Crystal; Space group; Theory; Remark; Total magnetic moment per atom [μB per atom]
Co2PdSn2; I4/mmm; r²SCAN; -; 0.67
PbCuO2; Imma; r²SCAN+U; -; 0.00
CaCo2AlSi2; Pmm2; r²SCAN; -; 0.00
WB6; P-1; r²SCAN; -; 0.00
rock-salt YAs; Fm-3m; r²SCAN; -; 0.00
Ga2V4O9; C2/c; r²SCAN+U; -; 0.00
Mo2CoSn; Pnma; r²SCAN; -; 0.00
Sr3AlWN5; Cmcm; r²SCAN; -; 0.00
B6As; Pmna; r²SCAN; -; 0.00
Cs2MoOCl5; Cmcm; r²SCAN+U+rVV10; -; 0.00
Cu3VO6; C2/m; r²SCAN; -; 0.40
CoVWN4; P2/m; r²SCAN; -; 0.00
BaLa5Ga3; P4; r²SCAN; the magnetic order is undecided; 0.13
Mn6CN2; Pnnm; r²SCAN+rVV10; -; 0.00
Fe2Zn2C; P-3m1; r²SCAN; -; 0.64
CuIrO2; P2/m; r²SCAN; the magnetic order is undecided; 0.10
HfV2Co; P4/nmm; r²SCAN; -; 0.07
ThFe2B2; I4/mmm; r²SCAN; -; 0.00
Sr2CaSe; P4/nmm; PBEsol; -; 0.09
Bi3GaSe6; P3m1; r²SCAN+rVV10; -; 0.00
La2Co4Cu5Ag; Cmmm; r²SCAN; the magnetic order is undecided; 0.23
Ag3ZrNbS5; Pc; r²SCAN+rVV10; -; 0.00
ScIn3Se6; Pm; r²SCAN+rVV10; -; 0.00
Ba2NiAs2; Ccce; r²SCAN; -; 0.00
Na2CuSiO4; P42/m; r²SCAN+U; -; 0.12
MnAlSi2; P21/m; r²SCAN; the magnetic order is undecided; 0.54
BaCu2O2; I41/amd; r²SCAN; -; 0.00
YFeSi; Pnma; r²SCAN; -; 0.00
Si3As2S3; P-1; r²SCAN+rVV10; -; 0.00
ZrTi2N4; Cmcm; r²SCAN; -; 0.00
CaFeO3; P63/mmc; r²SCAN+U; -; 0.00
W3As4Se12; P31m; optB86b-vdW; -; 0.00